DFT results

AlN [P6$_{3}$mc], C substituting for N at an undissociated basal screw dislocation, Burgers vector 1/3⟨11-20⟩, line along ⟨11-20⟩, core structure: shuffle set, in the middle of a six-membered ring, one defect per 12.4 Å of line / DFT (r2SCAN) / nearest-neighbor distance of C at the dislocation core, charge state -1 1.94 Å / Löwdin charge on C at the dislocation core in charge state -1 -1.12 e / distance r from the core center, most stable site, charge state -1 1.4 Å / excess Voronoi volume of its most stable site in the clean dislocation core, for charge state -1 4.6 %